DFT results

Q: What does SCAN give for B2NbO8Ta [I-4m2] (remark: doubtful: it includes the strain energy of another functional's geometry)?
A: The mixing enthalpy with respect to I41/amd BNbO4 and I41/amd BTaO4 is 0.020 meV atom⁻¹.